First-principles data

orthorhombic Ag6AlBi (Pmm2, #25) by PBE+D3(BJ) -> density of states within about 0.2 eV of the Fermi level 0.289 states/eV per atom
rhombohedral SnBi2S6 (R3, #146), +1% equibiaxial strain in (0001) by LDA -> density of states within about 0.2 eV of the Fermi level 0.467 states/eV per atom
cubic MnPtSb (F-43m, #216) by PBE -> density of states within about 0.2 eV of the Fermi level 0.326 states/eV per atom, mean Fermi velocity 6.994 10⁵ m/s, spin polarisation near the Fermi level 52.45 %, largest spin moment on one atom 4.140 μB [measured: ordered moment 4.02 μB (half-Heusler, for Mn, spin moment only, XMCD sum rules)]
orthorhombic CoPt2Ni2 (Imm2, #44) by PBEsol -> density of states within about 0.2 eV of the Fermi level 1.296 states/eV per atom, spin polarisation near the Fermi level -63.70 %, largest spin moment on one atom 1.857 μB